At the HSE06+D3 level, In4Sb3As (space group P-43m) shows a magnetic moment of 0.00 μB per atom.